W 2-mer on Si(111) with a complete CH3 termination of one CH3 on every top Si atom, lowest-energy flat-lying configuration; r²SCAN+rVV10; smallest W-W separation within the cluster: 2.11 Å; minimum distance to surface H atoms: 2.42 Å; net atomic charge summed over the cluster, Bader method: 0.07 e; cluster net spin magnetic moment from Hirshfeld analysis: 0.1 Bohr magnetons; metal–support adhesion energy of the whole cluster, with the free cluster held in its adsorbed shape (positive if bound): 0.50 eV
W_4 on NH-terminated TiN(111), NH filling every site of the next N layer, energetically preferred 3D or upright adsorption geometry; r²SCAN+rVV10 (remark: an idealized termination); smallest W-W separation within the cluster: 2.45 Å; minimum distance to surface N atoms: 2.03 Å; net atomic charge summed over the cluster, Bader method: 2.76 e; cluster net spin magnetic moment from Hirshfeld analysis: 0.0 Bohr magnetons; metal–support adhesion energy of the whole cluster, with the free cluster held in its adsorbed shape (positive if bound): 9.60 eV
a 6-atom W cluster on bare α-Al2O3(0001), lowest heaped or upright form; r²SCAN+rVV10; smallest W-W separation within the cluster: 2.44 Å; minimum distance to surface O atoms: 2.17 Å; net atomic charge summed over the cluster, Bader method: 0.46 e; cluster net spin magnetic moment from Hirshfeld analysis: 1.8 Bohr magnetons; metal–support adhesion energy of the whole cluster, with the free cluster held in its adsorbed shape (positive if bound): 7.74 eV